{"formula": "α-Al₂O₃", "sg": "R3̄c, no. 167", "case": "Cl–C defect pair (Cl(O)–C(Al)), charge state +2", "xc": "DFT (r2SCAN)", "Bader charge of one Al atom 4.2 Å from the defect center [e]": 2.49, "2-atom average of the O net atomic charge (Bader) at 4.3 Å from the defect center [e]": -1.69, "Bader charge of one O atom 4.5 Å from the defect center [e]": -1.69}